PBE+U gives the calcium yttrium vanadium oxide CaYVO₄ in No. 63 a maximum local spin moment of 1.800 Bohr magnetons.
PBE predicts that Bi2Pd in I4/mmm has a DOS near E_F (about ±0.2 eV) of 0.425 states/eV per atom and a mean magnitude of the group velocity on the Fermi surface of 8.633 10⁵ m/s.
PBE+D3 gives a two-dimensional crystal of SnSSe (biaxial strain ε_∥ = +1.5%) (remark: doubtful) an electron affinity (EA) of 5.2 eV.
PBE predicts that Ba2OI2 in Ibam (-1.5% biaxial strain in the (001) plane) has a mean atomic volume of 37 A^3/atom.
PBE+D3(BJ) predicts that SnSiC2 in P63mc (remark: without LO-TO splitting) has a maximum zone-center phonon frequency (no LO-TO splitting) of 878 1/cm.
MACE-MPA-0 (machine-learned potential) gives a two-dimensional crystal of GeSSe (biaxial strain ε_∥ = -3%) (remark: without LO-TO splitting) a maximum zone-center phonon frequency (no LO-TO splitting) of 325 1/cm.
PBE predicts that ordered Hg₀.₅Zn₀.₅S₀.₅Se₀.₅ in No. 160 (biaxial ε_∥ = +3%, (0001) plane) has a wavenumber of the lowest-lying optical phonon at the Brillouin zone centre (negative if imaginary) of 35.33 1/cm.
HSE06@PBE predicts that lanthanum yttriate in No. 156 (biaxial ε_∥ = -2.4%, (0001) plane) has a calculated direct band gap of 6.355 eV.
PBE gives In2GaAlS6 in R3 a ΔE_f of -0.6 eV/atom.
PET-OMAD-S (machine-learned potential) predicts that PbSiGe2 in P3m1 (-1.6% biaxial strain in the (0001) plane) has a mean atomic volume of 26 A^3/atom.
CHGNet 0.3.0 (machine-learned potential) gives the silver cobalt oxide AgCo₇O₈ in No. 166 (remark: doubtful: it relaxed to a cell whose proportions differ from the given one's by over 8%) a mean atomic volume of 10 A^3/atom.
PET-OMAD-S (machine-learned potential) gives the tantalum tungsten chromium nitride Ta₃W₂Cr₃N₄ in No. 99 (biaxial ε_∥ = -1.2%, (001) plane) a mean atomic volume of 11 A^3/atom.
LDA predicts that trisodium antimonide in No. 25 (remark: doubtful) has a DOS near E_F (about ±0.2 eV) of 0.218 states/eV per atom and a mean magnitude of the group velocity on the Fermi surface of 6.901 10⁵ m/s.
PET-OMat-S+D3(BJ) (machine-learned potential) gives K₂BaMgP₂O₈ in No. 164 (biaxial ε_∥ = -1%, (0001) plane) a mean atomic volume of 13 A^3/atom.
MACE-MPA-0 (machine-learned potential) gives NiCu₄ intermetallic in No. 166 a ΔE_f of 0.0 eV/atom.
PET-OMAD-S (machine-learned potential) gives AuCuCd2Pb2 in F222 (-3% uniaxial strain along [001]) a total energy per atom referenced to zero strain of 2.585 meV/atom and a uniaxial stress σ (positive in tension) of -1.308 GPa.
PBEsol+D3 gives ordered Na₀.₅Li₀.₅SbSe₂ in No. 8 (remark: doubtful: it includes the strain energy of another functional's geometry) a ΔE_f of -0.7 eV/atom.
PBEsol predicts that ordered Sn₀.₅Ge₀.₅ in No. 13 has a ΔE_f of 0.1 eV/atom.
PBE predicts that SnGe6SeTe6 in Cm (+1.5% uniaxial strain along [100]) (remark: doubtful) has a unit cell dimension c of 24.45 angstrom.
PBEsol predicts that the cadmium zinc sulfide Cd₅ZnS₆ in No. 146 (biaxial ε_∥ = -3%, (0001) plane) has a directionally averaged hole effective mass (harmonic mean) of 0.339 m_0 and a half-trace of the in-plane stress tensor (compression negative) of -3.175 GPa.
PBEsol predicts that the barium rhenium hydride Ba₃ReH₇ in No. 194 has a calculated bandgap of 0.3 eV.
When GeO2 (P42/mnm) is measured, the optical gap is 5.35 eV (rutile, direct-allowed transition). HSE06 gives rutile GeO2 in P42/mnm a calculated bandgap of 3.2 eV.
rev-vdW-DF2 gives ordered W₀.₅Mo₀.₅O₂ in No. 8 (pressure: 1 GPa) a directionally averaged hole effective mass (harmonic mean) of 0.454 m_0.
GW (G0W0@PBE) predicts that the lithium calcium phosphide LiCaP in No. 189 (+2% biaxial strain parallel to (0001), zero out-of-plane strain) has a calculated direct band gap of 2.569 eV.
PBE predicts that the sodium yttrium gold chloride Na₂YAuCl₆ in No. 225 has a calculated bandgap of 1.9 eV.
SevenNet-0+D3(BJ) (machine-learned potential) predicts that the magnesium tin oxide MgSnO₂ in No. 74 has a mean atomic volume of 16 A^3/atom.
PBE gives Li₁₆Sb₂N₈O in No. 148 a directionally averaged hole effective mass (harmonic mean) of 0.832 m_0.
Experimentally, unstrained Se (gray (trigonal), P3121) has an electronic permittivity of 7 (in the basal plane, high frequency). Experimentally, unstrained Se (trigonal, P3121) has a refractive index of 3 (single crystal, at 589 nm, in the basal plane). PBE+D3(BJ) gives trigonal elemental selenium (+1% biaxial strain parallel to (0001), zero out-of-plane strain) (remark: doubtful) a one-third of the trace of the high-frequency dielectric tensor of 20.37 and a n_avg (long-wavelength limit, mean over directions) of 4.513.
PBEsol gives the rhodium iridium niobium oxide RhIr₂NbO₈ in No. 44 a mean atomic volume of 11 A^3/atom.
r2SCAN gives a two-dimensional crystal of cadmium tin chloride CdSnCl₄ an electron affinity (EA) of 3.7 eV.
GW (G0W0@PBE) gives InBN₂ in No. 156 a calculated bandgap of 1.6 eV.
r2SCAN predicts that the calcium lead tin oxide CaPbSn₂O₆ in No. 25 (fixed CaPbZr₂O₆ cell) (remark: doubtful) has a directionally averaged hole effective mass (harmonic mean) of 2.183 m_0.